PBEsol+D3(BJ) gives RbO4Br (Pnma) (remark: doubtful) a harmonic mean of the directional hole effective masses of 6.361 m0.
HSE06 hybrid DFT predicts that WSi2O6 (C2/c) has a V/N of 11.3 Å3/atom.